When Co4Al2Si3Ge (Cm, #8) (at 15 GPa) is calculated with LAK, the calculated band-gap energy is 0.00 eV.
We ran DD-RSH-CAM on Cs2NiTeO6 (P-3m1, #164) (at 16 GPa) and found that its calculated band-gap energy is 4.83 eV.
When C22H18O2 (P-1, #2) (at 1 GPa) is calculated with r2SCAN+D3(BJ), the calculated band-gap energy is 2.24 eV.
When 2H-CuGaO2 (P6_3/mmc, #194) (+2% uniaxial strain along [0001], other dimensions held) is calculated with r2SCAN0, the calculated band-gap energy is 3.27 eV. In experiments on unstrained CuGaO2 (phase not stated), the optical gap is 3.6 eV (direct absorption edge, at F and L points).